a (100)-oriented tetragonal SrPtAl$_{2}$Si surface (space group I4mm) (10.5 Å thick layer) was studied in DFT-HSE06, where its calculated band gap equals 0.0 eV.

Within DFT-r2SCAN, a (001)-oriented tetragonal Co$_{2}$Ni$_{3}$ surface (space group I4/mmm) (17.5 Å thick layer) is found to have a net magnetic moment μ of 1.2 μB per atom.

monoclinic Na$_{5}$GaGe$_{2}$ (space group P2$_{1}$/m) was studied in r²SCAN+SOC (remark: doubtful: it includes the strain energy of another functional's geometry), where its enthalpy of formation equals -0.2 eV/atom.

Cl substituting for Se (site 1 of 8) in a sheet of Hf3Ti2Se8Te2 (1 in 16) was studied in r²SCAN+D3(BJ), where its vacuum work function equals 5.1 eV.

IrRh2Pt12 (space group I4/m) was studied in DFT-PBEsol, where its volume per atom equals 15 Å³/atom.

The (101) surface of Sc2As (space group P4/nmm) (13.9 Å film) was studied in DFT-HSE06, where its vacuum work function equals 3.1 eV.

Within SevenNet-0 (machine-learned potential), a neutral Ga monovacancy ($\mathrm{V_{Ga}}$) (next to 4 P) in triclinic Ga$_{2}$Al$_{2}$NP$_{3}$ (space group P1) (32-atom simulation cell, with respect to the elemental phases) is found to have an E$_{form}$ of 1.9 eV.

Within SG4, orthorhombic Zr$_{2}$NiPt (space group Pmc2$_{1}$) is found to have an electronic density of states near the Fermi level (within about 0.4 eV) of 0.830 states/eV per atom.

A neutral Y antisite on the Pt site ($\mathrm{Y_{Pt}}$) (site 2 of 5) in monoclinic Y$_{2}$Pt$_{8}$P (space group Cm) (33-atom simulation cell, with respect to the elemental phases) was studied in SevenNet-0 (machine-learned potential), where its E$_{form}$ equals -0.3 eV.

monoclinic ordered Cd$_{0.6}$Zn$_{0.4}$Te (space group Cm) was studied in r²SCAN+rVV10, where its orientationally averaged effective hole mass (harmonic average) equals 0.236 m0.

trigonal TiNi$_{3}$Zn$_{2}$ (space group P$\bar{3}$m1) was studied in DFT-PBEsol, where its enthalpy of formation equals -0.4 eV/atom.

Within DFT-PBEsol, F on the O site ($\mathrm{F_{O}}$) in rhombohedral Na$_{2}$LaO$_{6}$I (space group R$\bar{3}$) (substituted fraction x = 1/18) is found to have a ΔE$_{sub}$ of -1.0 eV.

Within OFR2, tetragonal Nb$_{2}$VFe (space group P4/mmm) is found to have an electronic density of states near the Fermi level (within about 0.4 eV) of 0.908 states/eV per atom.

A neutral Au self-interstitial ($\mathrm{Au_{i}}$) in orthorhombic CaAuAl (space group Pnma) (periodic cell with 24 atoms) was studied in HLE17, where its electronic density of states near the Fermi level (within about 0.4 eV) equals 0.456 states/eV per atom.

Within PBEsol+D3, Cs8Ag3AuBi4 (space group C2/m) is found to have an enthalpy of formation of -0.4 eV/atom.

a (10$\bar{1}$0)-oriented trigonal Sc$_{3}$AgIn$_{2}$ surface (space group P$\bar{3}$m1) (4.3 Å thick layer) was studied in r²SCAN+rVV10, where its vacuum work function equals 3.6 eV.

Within DFT-r2SCAN, Ag on the Pd site ($\mathrm{Ag_{Pd}}$) (site 3 of 3) in tetragonal Sr$_{2}$Pd$_{4}$Sn$_{3}$As (space group P$\bar{4}$m2) (substituted fraction x = 1/16) is found to have an electronic density of states near the Fermi level (within about 0.4 eV) of 0.448 states/eV per atom.

monoclinic Na$_{2}$LaYTe$_{4}$ (space group P2/m) was studied in PET-OMat-S (machine-learned potential), where its volume per atom equals 34 Å³/atom.

A neutral Tl vacancy in NiTl2OsO6 (space group Fm-3m) (40-atom cell) was studied in DFT-r2SCAN (remark: not the ground state; doubtful: the moment doesn't fit the electron count, so bands are partly filled on this k-mesh), where its net spin magnetic moment per cell equals 8.366 Bohr magnetons and its maximum atom-resolved spin moment equals 1.738 Bohr magnetons.

Within DFT-r2SCAN, orthorhombic ScNb$_{2}$B$_{4}$ (space group Immm) is found to have a volume per atom of 11 Å³/atom.

Within DFT-HSE06, Hg on the Zn site ($\mathrm{Hg_{Zn}}$) in tetragonal ZrCo$_{2}$Zn (space group P4/mmm) (substituted fraction x = 1/8) is found to have an electronic density of states near the Fermi level (within about 0.4 eV) of 0.186 states/eV per atom.

a (001)-oriented tetragonal BaCaSb surface (space group P4/nmm) (17.6 Å thick layer) was studied in DFT-PBEsol, where its surface energy equals 0.3 J/m^2.

Within DFT-r2SCAN, a thin film exposing the (10$\bar{1}$0) face of RhIn$_{2}$ (≈13 Å thick, In → Mg substitution at the outermost In sites) is found to have an electronic density of states near the Fermi level (within about 0.2 eV) of 0.438 states/eV per atom.

trigonal KAgSiF$_{6}$ (space group P312) was studied in DFT-HSE06, where its calculated largest eigenvalue gap in the neighborhood of the Fermi level equals 5.371 eV and its calculated electronic gap between occupied and empty levels equals 5.371 eV.

RhInBi (space group F-43m) was studied in DFT-PBEsol (remark: without LO-TO splitting), where its ω$_{max}$(Γ) equals 144 cm^-1.

A thin film exposing the (11$\bar{2}$0) face of Sr$_{2}$BiI (slab thickness of about 10 Å, indexed in the ordered cell, Bi atoms nearest the surface replaced with Sb) was studied in DFT-PBEsol, where its average nearest-neighbor distance equals 3.225 Å, its geometric thickness (center to center of the outermost atoms) equals 7.562 Å and its shortest interatomic distance between a substituted site and the remainder of the film equals 3.167 Å.

Within DFT-r2SCAN, a (100)-oriented tetragonal KAg$_{2}$VO$_{4}$ surface (space group I$\bar{4}$2m) (14.5 Å thick layer) is found to have an EA of 4.0 eV.

B substituting for Al (site 2 of 3) in InAlN2 (space group Cm) (1 in 8) was studied in DFT-PBEsol, where its ΔE$_{sub}$ equals 1.6 eV.

a (10$\bar{1}$1)-oriented rhombohedral Po surface (13.1 Å thick layer) was studied in DFT (LDA) (remark: doubtful), where its electronic density of states near the Fermi level (within about 0.2 eV) equals 0.557 states/eV per atom.

Within MACE-MPA-0 (machine-learned potential), CaMgGa3 (space group I-4m2) is found to have a frequency of the lowest Γ-point optical mode (negative values denote imaginary frequencies) of 70.07 cm^-1.

Within OFR2, a (110)-oriented orthorhombic Ag$_{2}$Cu$_{3}$Al$_{8}$ surface (space group Cmmm) (13.7 Å thick layer) (remark: doubtful: it includes the strain energy of another functional's geometry) is found to have a surface energy of 1.1 J/m^2.

A neutral Pt self-interstitial ($\mathrm{Pt_{i}}$) in tetragonal MgSc$_{2}$Pt$_{2}$ (space group P4/mbm) (30-atom simulation cell, with respect to the elemental phases) was studied in DFT-r2SCAN, where its E$_{form}$ equals -0.1 eV.